At the r²SCAN + SOC level, KAs4O6I (P6/mmm) shows a r²SCAN energy gap with spin-orbit interaction of 3.00 eV.
At the r²SCAN + SOC level, CuAlI2Br2 (C2) shows a r²SCAN energy gap with spin-orbit interaction of 2.95 eV.
At the r²SCAN + SOC level, Pb2LiK3O6 (C2/m, #12) shows a r²SCAN energy gap with spin-orbit interaction of 2.03 eV.
According to r²SCAN + SOC, C6H18O8P2Zn (C2/c, #15) has a r²SCAN energy gap with spin-orbit interaction of 6.06 eV.
At the r²SCAN + SOC level, ZnSr2AsP (Cmc21, #36) shows a r²SCAN energy gap with spin-orbit interaction of 1.11 eV.
At the r²SCAN + SOC level, HgPb2O2F2 (C2/m, #12) shows a r²SCAN energy gap with spin-orbit interaction of 2.70 eV.
According to r²SCAN + SOC, HfCdBr6 (P-31c, #163) has a r²SCAN energy gap with spin-orbit interaction of 3.17 eV.
At the r²SCAN + SOC level, C12H18O4 (P-1) shows a r²SCAN energy gap with spin-orbit interaction of 5.21 eV.
In experiments on TaO2F (Pm-3m), the optical gap is 4.1 eV (powder, diffuse reflectance). According to r²SCAN + SOC, TaO2F (Imma, #74) has a r²SCAN energy gap with spin-orbit interaction of 2.92 eV.
According to r²SCAN + SOC, VBiCa2O6 (Cmc21, #36) has a r²SCAN energy gap with spin-orbit interaction of 3.23 eV.
According to r²SCAN + SOC, AgSn2P3O12 (R-3, #148) has a r²SCAN energy gap with spin-orbit interaction of 3.06 eV.
According to r²SCAN + SOC, NbCuTl2S4 (Fddd, #70) has a r²SCAN energy gap with spin-orbit interaction of 1.70 eV.